[PBEsol] tetragonal Ba3ZrPb2O9 (P4/mmm): volume = 15.3 Å³/atom
[PET-OMat-S (machine-learned potential)] orthorhombic CdBe4SSe4 (Imm2): shear modulus (Hill average) = 40.79 GPa, Young's modulus (Hill average) = 102.2 GPa, Poisson's ratio (Hill average) = 0.252, longitudinal speed of sound in a polycrystal = 5.307 km/s, transverse speed of sound in a polycrystal = 3.055 km/s, elastic Debye temperature = 379.4 K
[r2SCAN] triclinic TaNb2WO8 (P-1), -1% uniaxial deformation along [010]: volume = 11.5 Å³/atom
[PBE+D3(BJ)] Se5Te (C2), -3% biaxial strain in the (010) plane: lattice constant a = 12.30 Å, lattice constant b = 4.222 Å, lattice constant c = 6.927 Å, density = 5.801 g/cm³, mean distance to the nearest neighbour = 2.484 Å, shortest distance from Te to its first shell of neighbours = 2.643 Å
[PBE] hexagonal TiCo6Ge6 (P6/mmm): energy of formation = -0.28 eV/atom
[LDA] GaP: bulk modulus = 90 GPa; vs measured: bulk modulus 88 GPa (293 K)
[PBEsol] tetragonal BaYMn2O5 (P4/mmm) (remark: not the ground state): energy of formation = -2.50 eV/atom
[PBEsol+D3(BJ)] Hg3PSb (Pmm2): calculated band gap = 0.00 eV
[HSE06@PBE] tetragonal Na2CaOF2 (P4/mmm), -0.5% uniaxial deformation along [001]: calculated band gap = 3.76 eV
[PBEsol] InGaS2, sheet: calculated band gap = 2.03 eV
[r2SCAN+rVV10+SOC] orthorhombic TaWMoP3 (Amm2), +1.2% uniaxial deformation along [100]: density of states within about 0.2 eV of the Fermi level = 0.405 states/eV per atom
[r2SCAN] orthorhombic GeSi2O6 (C222), -2% uniaxial deformation along [001]: calculated smallest direct gap = 5.070 eV
[LDA] TaMo (Cmmm): volume = 16.1 Å³/atom
[r2SCAN] PbO (Cmce) (remark: doubtful: it includes the strain energy of another functional's geometry): energy of formation = -1.29 eV/atom; vs measured: PbO (phase not stated): formation enthalpy -219.2 kJ/mol (298 K)
[r2SCAN] tetragonal SrAl4 (I4/mmm), biaxially strained by -0.8% in the (100) plane: volume = 22.0 Å³/atom
[r2SCAN] orthorhombic Sc3BN4 (Cmc21): calculated band gap = 1.15 eV
[PBE] rhombohedral AlGaS3 (R3c): hole mass (harmonic mean over directions) = 0.636 m_e
[MACE-MPA-0 (machine-learned potential)] tetragonal NiPb3P4 (I-42m): energy of formation = 0.12 eV/atom
[PBE] monoclinic ordered RuNiSi0.5Ge1.5 (Pm): volume = 14.2 Å³/atom
[PBEsol] nickeline (NiAs) (P63/mmc), -3% biaxial strain parallel to (0001), zero out-of-plane strain (remark: without LO-TO splitting): top optical phonon = 307 cm-1
[PET-OMat-S (machine-learned potential)] monoclinic ordered CsGeBr1.5I1.5 (Cm), biaxially strained by -3.6% in the (001) plane: volume = 40.8 Å³/atom
[HSEsol] rhombohedral ordered Ba0.5Sr0.5HfO3 (R3m): calculated band gap = 5.14 eV
[RPBE] hcp Nb: density of states within about 0.2 eV of the Fermi level = 1.434 states/eV per atom, mean Fermi velocity = 4.744 10⁵ m/s
[r2SCAN] orthorhombic NbWMoSi6 (Imm2): lattice constant a = 3.222 Å, lattice constant b = 7.934 Å, lattice constant c = 9.708 Å, density = 7.244 g/cm³, mean distance to the nearest neighbour = 2.612 Å, shortest distance from Nb to its first shell of neighbours = 2.656 Å